| Formula | Symmetry | Theory | Result |
|---|---|---|---|
| Hf3Cu2Zn4 | C2/m | r²SCAN | density of states at the Fermi level with spin-orbit coupling 0.75 per eV per atom; binding energy per atom relative to free atoms (SOC included) 3.74 eV atom⁻¹ |
| Y3Pt2Ag | Cmmm | r²SCAN | density of states at the Fermi level with spin-orbit coupling 0.59 per eV per atom |
| La2AuTe | Cmcm | r²SCAN+rVV10 | density of states at the Fermi level with spin-orbit coupling 0.75 per eV per atom |
| Li8HgAl2 | R-3m | r²SCAN | density of states at the Fermi level with spin-orbit coupling 0.37 per eV per atom |
| Ca4Pt3Ge | Pmm2 | r²SCAN | density of states at the Fermi level with spin-orbit coupling 0.48 per eV per atom |
| K3Sc2PaSe6 | C2/m | r²SCAN+rVV10 | density of states at the Fermi level with spin-orbit coupling 0.52 per eV per atom |
| SrAuBi3 | Pmn2_1 | r²SCAN+rVV10 | density of states at the Fermi level with spin-orbit coupling 0.36 per eV per atom |
| CaRu2Sn2B | P4/mmm | r²SCAN | density of states at the Fermi level with spin-orbit coupling 0.32 per eV per atom |
| ScHf2NbCo8 | R3m | r²SCAN | density of states at the Fermi level with spin-orbit coupling 0.69 per eV per atom; binding energy per atom relative to free atoms (SOC included) 5.16 eV atom⁻¹ |
| Y2Sn5 | Pmmn | r²SCAN | density of states at the Fermi level with spin-orbit coupling 0.38 per eV per atom |
| LaCo2SbN | Cmcm | r²SCAN | density of states at the Fermi level with spin-orbit coupling 0.52 per eV per atom |
| Ba4CrPa3O12 | Im-3m | r²SCAN | density of states at the Fermi level with spin-orbit coupling 0.64 per eV per atom |
| Ca4Pd2Au5 | P2/m | r²SCAN | density of states at the Fermi level with spin-orbit coupling 0.29 per eV per atom |
| WRuIr6 | P4/mmm | r²SCAN | density of states at the Fermi level with spin-orbit coupling 0.85 per eV per atom; binding energy per atom relative to free atoms (SOC included) 6.66 eV atom⁻¹ |
| AgAu7In2Sn2 | I4/mmm | r²SCAN | density of states at the Fermi level with spin-orbit coupling 0.34 per eV per atom |
| CrPd6Pt2 | P-1 | r²SCAN | density of states at the Fermi level with spin-orbit coupling 1.35 per eV per atom |
| Rb3Sb2OCl10 | I4/mmm | r²SCAN+rVV10 | density of states at the Fermi level with spin-orbit coupling 0.25 per eV per atom |
| MgNi5Sb | P4/mmm | r²SCAN | density of states at the Fermi level with spin-orbit coupling 0.62 per eV per atom |
| CrPdAu2 | P4/mmm | r²SCAN | density of states at the Fermi level with spin-orbit coupling 0.42 per eV per atom |
| Ba2Rh4Sb3As | P-4m2 | r²SCAN | density of states at the Fermi level with spin-orbit coupling 0.53 per eV per atom |
| RhPd4Pt3 | Pmm2 | r²SCAN | density of states at the Fermi level with spin-orbit coupling 1.43 per eV per atom |
| CeU4CN4 | R-3m | r²SCAN | density of states at the Fermi level with spin-orbit coupling 1.06 per eV per atom |
| Ca2InBi5 | Cmmm | r²SCAN+rVV10 | density of states at the Fermi level with spin-orbit coupling 0.59 per eV per atom |
| SrAu10Zn2 | Fmmm | r²SCAN | density of states at the Fermi level with spin-orbit coupling 0.28 per eV per atom |